formula  symmetry  system  theory  mean distance to the nearest neighbour [Å]  shortest distance from B to its first shell of neighbours [Å]  longest distance from B to its first shell of neighbours [Å]
Ta3B4  Immm, orthorhombic  shear strain of +4.5% between the [100] and [001] directions  r2SCAN  2.049  1.797  1.894